DFT results

Ho6Ni13Si3 (R-3m) was studied in DFT-r2SCAN, where its V/N equals 14.8 Å^3/atom.